PBEsol gives Zr2GaN in No. 194 a volume of 15.7 Å³/atom.